Calculated properties

| Compound | Space group | Case | Functional | Remark | Result |
|---|---|---|---|---|---|
| W(CO)6 adsorbed on bare Ge(100), with buckled dimers (p(2×2)) | - | coverage 0.78 per nm², intact | r2SCAN+rVV10 | at best metastable, as a reacted form is lower in r2SCAN+rVV10 | shortest non-bonded adsorbate O to surface Ge distance 3.23 Å |
| O-vacancy defect near the interface of an amorphous HfO₂ film on amorphous In₃GaZn₂O₈ | - | 1.2 Å into the amorphous In3GaZn2O8 from interface 1, total charge +1, reaction: H in the O vacancy → the vacancy + H on a nearby anion | DFT (r2SCAN) | one path at one site in one model; not checked against measurements | Ea (forward) 0.84 eV |
| w-Al₀.₆₇Sc₀.₃₃N:Lu with Lu at 2.08% of cation sites | - | zero stress, one Al₃₁Sc₁₆LuN₄₈ SQS supercell, coherent switching path through the planar layered-hexagonal structure | HSE06 on r2SCAN+rVV10 geometries | - | theoretical energy gap (at the transition state) 2.78 eV |
| a-Al₂O₃ with a surface OH coverage of 7.2 per nm² | - | trimethylgallium adsorbed on a full inhibitor layer of aniline (bound by aniline + OH* → C6H6N* + H2O; 4.5 per nm²), less one molecule per cell,, supercell area of 1.11 nm² | ωB97M-V//r2SCAN+rVV10 | not checked against measurements; one patch of a glass that a learned potential made; the slab has a lower form | molecular adsorption energy (negative if bound) -1.02 eV |
| amorphous phase of InGaZnO₄ (270 K/ps quench) | - | O atom (neighbours Ga at 1.86 Å (which has 4 O), In at 2.10 Å (5 O), In at 2.15 Å (5 O)), quenched structure 1, no defects | DFT (r2SCAN) | not checked against measurements; a learned potential made the glass | initial-state oxygen 1s core-electron binding energy minus its mean value in the film without defects -0.27 eV |
| electron-impact ion-pair formation from gas-phase OsO₃F giving OsO₂F⁺ and O⁻ | - | - | ωB97M-V//ωB97X-D3(BJ) | not checked against measurements | thermochemical threshold Eth(0 K) 12.38 eV |
| rutile TiO2 with 2 Al for Ti and 1 O vacancy in 8 formula units | - | lowest arrangement found, (101) film at -2% biaxial strain, space group P1 | DFT-PBEsol | not checked against measurements | min. optical phonon freq. at Γ (23 atoms/cell, no NAC) 93 1/cm; frequency of the hardest optical Γ mode in the 23-atom cell with no LO-TO correction 870 1/cm |
| monoclinic Ga₂O₃ | - | Sc(Ga), 1 × 10²⁰ charge-neutral defects per cm³ on octahedral gallium sites | r2SCAN + T-matrix and Boltzmann transport | this method missed its lab check | mean phonon-defect scattering rate τ⁻¹ at 1.5 THz from the mass perturbation VM alone 0.051 ns⁻¹; mean phonon-defect scattering rate τ⁻¹ at 2 THz from the mass perturbation VM alone 0.18 ns⁻¹; mean phonon-defect scattering rate τ⁻¹ at 3 THz from the mass perturbation VM alone 0.84 ns⁻¹; mean phonon-defect scattering rate τ⁻¹ at 4 THz from the mass perturbation VM alone 5.8 ns⁻¹; mean phonon-defect scattering rate τ⁻¹ at 6 THz from the mass perturbation VM alone 15 ns⁻¹ |
| zinc-blende BN | - | F(N), q = +1, 1 unpaired spin, defect density 1e20 cm⁻³, without phonon-carrier scattering | r2SCAN + T-matrix and Boltzmann transport | this method missed its lab check on dopants that give free carriers; the defect's scattering is probably a little low; leaves out scattering by the defect's spin or reorientation; rough, as an atom is too loosely held to be harmonic | relative lowering of the 300 K lattice thermal conductivity 61 %; thermal resistivity increment ΔW (300 K) 1.9 m K/kW |
| gas-phase reaction Al(N(CH3)2)(CH3)2 → Al(CH3N)(CH3)2 + CH3 | - | - | a collision-limit estimate on ωB97M(2)//PBE0-D3(BJ) with Lindemann falloff | not checked against measurements | common logarithm of an upper bound to k in s⁻¹ at 300 °C, N₂ bath gas at 100 Pa -14.2 |
| (In, Nb) co-doped monoclinic ZrO₂ (P21/c) with 12.5% In and 12.5% Nb on the cation sites | - | relaxed lattice parameters and positions (zero stress), one Zr₂₄In₄Nb₄O₆₄ SQS, no configurational averaging | DFT-PBEsol | not checked against measurements | tr(ε∞)/3 5.47 |
| a-SiO₂ with a surface OH coverage of 4.1 per nm² | - | (cyclopentadienyl)tris(dimethylamido)hafnium adsorbed on a full inhibitor layer of trimethoxy(phenyl)silane (bound by SiPh(OMe)3 + H* → SiC8H11O2* + CH4O; 2.1 per nm²), supercell area of 1.45 nm² | r2SCAN+rVV10 | not checked against measurements; one patch of a glass that a learned potential made; the slab has a lower form | molecular adsorption energy (negative if bound) -0.78 eV |
| ZrN | Fm3̄m | random substitution of nitrogen by oxygen, 6% of N sites, equivalent to 2.9 per 100 total lattice sites | DFT-PBEsol | - | d_min(O–O) 3.16 Å; minimum interatomic distance r_min for O-N pairs 3.17 Å; minimum interatomic distance r_min for O-Zr pairs 2.27 Å; d_min(N–N) 3.19 Å; minimum interatomic distance r_min for N-Zr pairs 2.20 Å; d_min(Zr–Zr) 3.11 Å |
| vapor-phase conversion of Ga(CH₃)₃ and BCl₃ into Ga(CH₃)₂Cl and BCl₂CH₃ by exchange of ligands | - | - | PW6B95-D3(BJ)//ωB97X-D3(BJ) | not checked against measurements | enthalpy change from reactants to products at 298 K -92.4 kJ mol⁻¹ |
| diamond cubic Si | - | In(Si)–C(Si) pair, lowest-energy configuration for each charge state | hybrid DFT (HSE06) | - | P_min (q = 0), lowest principal value of the elastic dipole tensor Pij (P > 0 for expansion) -13.1 eV; P2 (q = 0), elastic dipole tensor eigenvalue with P1 ≤ P2 ≤ P3 (positive for expansion) -6.6 eV; maximum eigenvalue of the elastic dipole tensor Pij for q = 0 (positive = expansive) -2.9 eV |
| defect-pyrochlore-structured AgTaO₃ | - | F4̄3m phase, no external stress | r2SCAN+rVV10 | not checked against measurements; the defect-pyrochlore cell's phonons weren't tested | min(a, b, c) 10.383 Å; intermediate unit-cell dimension 10.383 Å; max(a, b, c) 10.383 Å; V/Z 69.97 Å³; maximum atomic displacement from ideal positions 0.39 Å |
| pristine tungsten (110) substrate | - | F atom (bonded to 2 W of the surface) of reacted SF6 (split into FS (on W) and 5 × F (on W)), adsorbate coverage of 0.88 per nm² | PBEsol ΔSCF on r2SCAN+rVV10 geometries | its lab check passed, but had no case like this; other products may be lower | binding energy of the F 1s photoemission line (zero at the Fermi level, calibrated using one measured line) 684.56 eV |
| monoclinic HfO₂ | P2₁/c | Fe(Hf), spin magnetic moments of 5 and 4 μB in charge states -1 and -2, respectively | DD-r2SCAN | the host also self-traps holes; such values missed their lab check | photoluminescence linewidth at 0 K for recombination of a valence-band hole with the defect in charge state -2 0.55 eV |
| wurtzite ZnO | P6₃mc | Al–vacancy pair moving on the Zn sublattice, path: the lowest for long-range travel within one plane, charge -1 | DFT (r2SCAN) | a rival form or path lies close; not checked against measurements | lowest principal component of the activation elastic dipole tensor, transition state minus the orientation average of the ground state (positive if the crystal expands) -10.3 eV; ΔP2 (ΔP1 ≤ ΔP2 ≤ ΔP3), principal values of the saddle-point elastic dipole minus the orientation-averaged ground-state dipole, positive = expansive -3.2 eV; ΔP_max, largest principal elastic dipole of the transition state after subtracting the orientation-averaged ground-state dipole (positive for dilatation of the crystal) -0.3 eV |
| the gas-phase ion-pair formation e⁻ + Nb(NtBu) → Nb⁻ + NtBu⁺ (rearranged) + e⁻ | - | - | ωB97M-V//ωB97X-D3(BJ) | not checked against measurements; unsure, as CCSD(T) disagrees; an atom's spin-orbit lowering may be too small | thermochemical threshold Eth(0 K) 10.34 eV |
| gaseous TaOCl2⁺ | - | singlet, cation of: dichlorooxotantalum | ωB97X-D3(BJ) | - | Ta Hirshfeld charge 1.16 e; O Hirshfeld charge -0.25 e; Hirshfeld charge per Cl atom 0.04 e |
| otherwise H-covered 4H-SiC(000-1) with bilayer steps | - | reaction CH3Cl(g) → CH3* + Cl* (dissociative adsorption; CH3 goes to the Si atom and Cl to the C atom) at an atom of a step's edge and the lower terrace's nearest (bare Si and bare C), 2.62 nm² cell | r2SCAN+rVV10 | - | Bader atomic charge Q(Si) of the reacting atom in the transition-state structure 2.82 e; Bader atomic charge Q(Cl) of the reacting atom in the transition-state structure -0.45 e |
| ethylcyclopentadienyl adlayer on the mixed Co/Si-terminated CoSi(100) surface | - | A = 1.17 nm² | r2SCAN+rVV10//rev-vdW-DF2 | not checked against measurements; the slab's lower magnetic state isn't used | integral formation energy per adsorbate at 0.9 nm⁻², CH₄(g)/H₂(g) references 6.35 eV; integral formation energy per adsorbate at 1.7 nm⁻², CH₄(g)/H₂(g) references 6.37 eV; integral formation energy per adsorbate at 2.6 nm⁻², CH₄(g)/H₂(g) references 6.80 eV; integral formation energy per adsorbate at 3.4 nm⁻², CH₄(g)/H₂(g) references 6.99 eV; integral formation energy per adsorbate at 4.3 nm⁻², CH₄(g)/H₂(g) references 7.39 eV; integral formation energy per adsorbate at 5.1 nm⁻², CH₄(g)/H₂(g) references 7.71 eV |
| wurtzite CdS | P6₃mc | Si(Cd), under the most favourable growth conditions for the dopant, Δμ_Si = 0 eV and Δμ_Cd = -0.29 eV relative to the elemental phases | r2SCAN+rVV10 with HSE06 band edges | not checked against measurements | defect formation energy at the valence band maximum (q = +2) -2.00 eV; formation energy for EF in the middle of the band gap 0.23 eV |
| isolated neutral Ge–Br diatomic system | - | lowest-energy spin-unrestricted solution found | scalar-relativistic r2SCAN | - | Nα − Nβ at R = 1.2 Å 1; Nα − Nβ at R = 1.3 Å 1; Nα − Nβ at R = 1.4 Å 1; Nα − Nβ at R = 1.5 Å 1; Nα − Nβ at R = 1.6 Å 1; Nα − Nβ at R = 1.8 Å 1 |
| O₃ adsorbate on β-phase Si₃N₄(0001) with 6.0 F and 6.0 NH per nm² | - | molecular adsorbate, areal density 0.67 nm⁻² | r2SCAN+rVV10 | not checked against measurements; the gap nearly closes, so it's sensitive to the cell and method | binding energy to the surface (negative if bound) -0.35 eV |
| the gas-phase reaction SnHCl3 → SnCl3 + H | - | - | a collision-limit estimate on ωB97M-V//PBE0-D3(BJ) | not checked against measurements | upper-limit estimate of log10(k∞ / s⁻¹) at T = 200 °C -15.4; upper-limit estimate of log10(k∞ / s⁻¹) at T = 300 °C -9.8; upper-limit estimate of log10(k∞ / s⁻¹) at T = 400 °C -5.9 |
| a-InGaZnO (In:Ga:Zn = 1:3:2) | - | O atom (neighbours Ga at 1.90 Å (which has 3 O), Ga at 1.91 Å (4 O), Zn at 2.17 Å (5 O), In at 2.19 Å (5 O); 2.96 Å from the defect) at an O vacancy (charge 0; the missing O was bonded to 1 In and 2 Ga; nearest metals Ga at 1.5 Å, Ga at 1.6 Å, In at 2.7 Å, Zn at 3.3 Å and In at 3.5 Å), 1 eV broadening applied, energy calibrant: measured ZnO peak | r2SCAN with half a core hole | such values missed their lab check; a learned potential made the glass | O K-edge absorption onset at a cross section of 0.25 Mb 532.34 eV; intensity-weighted mean energy of the O K-edge absorption (528–548 eV) 539.11 eV; X-ray absorption peak energy Ep (O K edge, 1st of 3 peaks) 535.5 eV; photon energy of O K-edge absorption peak 2 of 3 537.6 eV; energy of the 3rd of 3 peaks in the O K-edge XAS spectrum 545.1 eV |
| CH₃CC(O)CHC(ads) on Ru(0001) | - | - | rev-vdW-DF2 | - | d_min(C–Ru), adsorbate C to surface Ru 1.96 Å; d_min(H–Ru), adsorbate H to surface Ru 1.96 Å; longest intra-adsorbate C-C bond length 1.53 Å; C-O bond length of the adsorbed species 1.22 Å; C-H bond length of the adsorbed species 1.14 Å |
| nitrogen-on-oxygen substitutional defect in amorphous indium-gallium-zinc oxide (In:Ga:Zn molar ratio of 5:1:6) | - | O position, pre-defect bond distances (Å): 2.03 (In), 2.05 (Zn), 2.09 (In), 2.44 (Zn) | DFT (r2SCAN) | a learned potential made the glass; not checked against measurements, and a related check on crystals missed; the RPA puts such levels lower in energy; one site in one model | (+1/-1) transition level below the conduction band 0.15 eV |
| gas-phase reaction TeH(OSiMe3) → Te + SiMe3(OH) | - | - | ωB97M-V//PBE0-D3(BJ) | not checked against measurements; spin-orbit coupling is treated only roughly | reaction enthalpy change, ΔH_rxn (298 K) 38.9 kJ mol⁻¹; Gibbs free energy of reaction at 298 K and 1 bar 4 kJ mol⁻¹; Gibbs free energy of reaction at 500 K and 1 bar -22 kJ mol⁻¹; Gibbs free energy of reaction at 700 K and 1 bar -47 kJ mol⁻¹ |
| a-In-Ga-O (In:Ga = 1:2) containing an O_i defect | - | at a site where it rests at charge 0 as a peroxide ion, with O bonded to Ga at 1.82 Å, and O bonded to Ga at 1.81 Å, Ga at 2.22 Å | DD-PBE0 | a learned potential made the glass; not checked against measurements, and a related check on crystals missed; one site in one model; includes a lasting rearrangement of the glass | (0/-2) transition level below the conduction band 1.94 eV; (0/-2) transition level above the valence band 1.97 eV |